Simulation summary

| formula | symmetry | functional | conduction-band effective mass [m₀] |
|---|---|---|---|
| KTlZnF4 | I4mm, No. 107 | r2SCAN | 0.67 |
| K2ScUTe4 | P2/m | HSE06 | 0.55 |
| Zr2ON2 | I4/mmm, No. 139 | r2SCAN | 0.40 |
| RaMnP2O7 | P-1 | r2SCAN+U | 0.51 |